| compound | symmetry | case | method | result | experimental value |
|---|---|---|---|---|---|
| Be₁₅B₂C₇ | R3m | - | DFT-r2SCAN | formation energy from the elements -0.19 eV/atom | - |
| gallium phosphate | Imma | - | DFT-PBE | net magnetization 0.00 Bohr magnetons per atom | - |
| Cr₂Mn₂Ge₂C | I4/mmm | - | r2SCAN+rVV10 | G-modulus 43 GPa; elastic modulus (E) 114 GPa | - |
| Fe₆NiRh | I4/mmm | - | DFT-r2SCAN | net magnetization 2.38 Bohr magnetons per atom | - |
| Ca₂LaCu₆ | P6/mmm | - | DFT-r2SCAN | bulk modulus K 63 GPa | - |
| Ca₃Ni₅Ga | P-1 | - | DFT-r2SCAN | net magnetization 0.00 Bohr magnetons per atom | - |
| orthorhombic perovskite rubidium niobate | - | - | DFT-r2SCAN | formation energy from the elements -2.70 eV/atom | - |
| NiMo₂O₇ | C2 | transition: Néel | r2SCAN+U fit to orders | Curie–Weiss temperature ΘCW from exchange parameters fitted to magnetic orderings -7 K; width of the magnon spectrum from mapping the energies of magnetic orders onto a spin model 4 meV; magnon speed from a fit to the energies of magnetic configurations 2.0 km s⁻¹ | - |
| Ca₄LaAg₃ | I4/mcm | - | DFT-r2SCAN | density 4.33 g/cm3; ΔE vs. competing phases 14 meV/atom; cohesive energy (E_coh) 2.84 eV/atom; DOS at the Fermi level 0.55 per eV per atom | - |
| Ac₂ZrS₅ | Pbam | - | DFT-r2SCAN | density 5.98 g/cm3; cohesive energy (E_coh) 5.72 eV/atom | - |
| BeB₂O₄ | C2/c | - | r2SCAN+rVV10 | bulk modulus K 59 GPa | - |
| Fe₈H₃ | Pbam | - | DFT-PBEsol | calculated VBM–CBM gap 0.00 eV | - |
| C3HS5Cl | P1 | - | DFT-r2SCAN | net magnetization 0.00 Bohr magnetons per atom | - |
| LiAgB₂O₄ | P2₁ | - | r2SCAN+rVV10 | density 3.71 g/cm3; ΔE vs. competing phases 92 meV/atom; cohesive energy (E_coh) 5.66 eV/atom | - |
| NaMgBi | P-62m | - | DFT-r2SCAN | V/N 27.6 Å3/atom | - |
| BaMn₂As₂O | P4/mmm | - | DFT-r2SCAN | formation energy from the elements -1.25 eV/atom | - |
| bromide of Millon's base (Hg₂NBr) | - | - | r2SCAN+rVV10 | density 7.67 g/cm3; ΔE vs. competing phases 391 meV/atom; cohesive energy (E_coh) 1.81 eV/atom | - |
| NiCrVO₅ | C2/c | - | DFT-r2SCAN | formation energy from the elements -2.15 eV/atom | - |
| phosphorus triiodide | P6₃ | - | DFT-HSE06 | calculated smallest direct band-gap energy Eg,dir 2.62 eV | - |
| MgMn2O4 | I41/amd | gap: HSE06, wavelength: 589, thickness: 500 | r2SCAN+U with independent particles and HSE06's gap, at long wavelengths | static refractive index in the independent-particle approximation 2.01; zero-frequency birefringence at the independent-particle level 0.287 | - |
| SnTaS3 | Pma2 | - | DFT-r2SCAN | formation energy from the elements -0.87 eV/atom | - |
| Ge4S3Cl2 | P-3m1 | - | rev-vdW-DF2 | density 3.89 g/cm3; ΔE vs. competing phases 47 meV/atom | - |
| LiAlSi2O6 | P21212 | temperature: 1200 | PET-MAD corrected by r2SCAN | average coefficient of linear thermal expansion between 300 K and 1200 K from MD simulations using a DFT-corrected machine-learning potential 1.4 10⁻⁶/K; thermal expansion anisotropy (max − min over the cell axes) from 300 K to 1200 K in MD with a DFT-corrected potential 10.0 10⁻⁶/K; abs(mean αL) over 300–1200 K 1.4 10⁻⁶/K | - |
| SZO | Imma | - | DFT-r2SCAN | density 5.41 g/cm3; ΔE vs. competing phases -34 meV/atom; cohesive energy (E_coh) 6.79 eV/atom | SrZrO3 (Pnma): density 5.48 g/cm³ |
| Ta₂SeI₆ | P-1 | - | r2SCAN+rVV10 | net magnetization 0.00 Bohr magnetons per atom | - |
| BaGa2Te4 | I422 | - | r2SCAN+rVV10 | density 5.37 g/cm3; ΔE vs. competing phases 7 meV/atom; cohesive energy (E_coh) 3.54 eV/atom | - |
| Ba2Sn6Te9 | P-31m | - | DFT-r2SCAN | formation energy from the elements -0.62 eV/atom | - |
| La₂Th₅O₁₃ | R-3m | - | DFT-HSE06 | calculated smallest direct band-gap energy Eg,dir 5.66 eV | - |
| Cs₂MnS₂ | Ibam | - | PBEsol+DMFT at 600 K | magnetic-ion contribution to the states at the poorer edge of that gap 0.0 % | - |
| ZrRuGe | Ima2 | - | DFT-PBE | V/N 16.7 Å3/atom | - |
| KAuCO3 | Pmma | - | HSE06+D3 | calculated VBM–CBM gap 1.81 eV | - |
| NaFe₂O₂N | Cmc2₁ | - | DFT-r2SCAN | largest site-resolved magnetic moment 3.27 μ_B; volume magnetization μ0M 0.00 T; energy change from FM to the most stable non-FM ordering -656.6 meV per magnetic atom | - |